Task: estimate the r2SCAN result for interstitial O at the Σ5 (210)[001] symmetric tilt grain boundary in fcc Cu (30-site bicrystal, 3.6 Å wide at its narrowest, GBs every 12 Å, one O atom per 0.14 nm² of GB, strained along the GB normal at 0 K with lateral lattice constants fixed, ε = 0 at the pristine bicrystal length, positive = tensile) (remark: a rearranged structure's, as it has already given way in part).
Answer: normal stress at 6% strain 0.6 GPa, normal stress at 9% strain 5.8 GPa, normal stress at 12% strain 9.8 GPa, normal stress at 13.5% strain 11.4 GPa and normal stress at 14.25% strain 12.0 GPa

Task: estimate the r2SCAN result for the C interstitial at the Σ9 [1-10](114) symmetrical tilt boundary in bcc Mo (36-site bicrystal, 4.5 Å wide at its narrowest, GBs every 14 Å, one C atom per 0.21 nm² of GB, strained along the GB normal at 0 K with lateral lattice constants fixed, ε = 0 at the pristine bicrystal length, positive = tensile) (remark: not fully relaxed).
Answer: normal stress at 19.5% strain 25.3 GPa and normal stress at 21% strain 24.9 GPa

Q: What does PBEsol give for the bcc W Σ3(111)[1-10] symmetric tilt grain boundary with interstitial O (30-site bicrystal, 4.5 Å wide at its narrowest, GBs every 14 Å, one O atom per 0.17 nm² of GB, strained along the GB normal at 0 K with lateral lattice constants fixed, ε = 0 at the pristine bicrystal length, positive = tensile)?
A: The normal stress at 0% strain is -4.1 GPa, the normal stress at 3% strain is 9.3 GPa, the normal stress at 6% strain is 18.5 GPa, the normal stress at 7.5% strain is 21.5 GPa, the normal stress at 8.25% strain is 22.8 GPa and the normal stress at 9% strain is 15.7 GPa.

Task: estimate the r2SCAN result for the Σ3 (111)[1-10] symmetric tilt grain boundary in CsCl-type NiAl (loaded normal to the GB at 0 K, lateral dimensions fixed, 32-site bicrystal, minimum width 4.0 Å, GB spacing 14 Å, 450 eV cutoff, strain relative to the clean bicrystal length, tension positive).
Answer: normal stress at 0% strain 0.0 GPa, normal stress at 3% strain 8.3 GPa, normal stress at 6% strain 14.6 GPa, normal stress at 9% strain 19.0 GPa, normal stress at 12% strain 22.0 GPa and normal stress at 15% strain 24.2 GPa

Q: What does RPBE give for Cd solute occupying a host-atom site in the Σ5 (210)/[001] symmetric tilt GB of fcc Al (32-site bicrystal, 4.0 Å wide at its narrowest, GBs every 15 Å, one Cd atom per 0.18 nm² of GB, strained along the GB normal at 0 K with lateral lattice constants fixed, ε = 0 at the pristine bicrystal length, positive = tensile)?
A: The normal stress at 14.25% strain is 6.1 GPa.